Simulation summary

When tetragonal NbMo$_{5}$W$_{2}$ (No. 115) is calculated with PBEsol (remark: doubtful), the formation energy referenced to the Pm-3n phases of Nb$_{3}$W and Mo$_{3}$W is -16.95 meV per atom.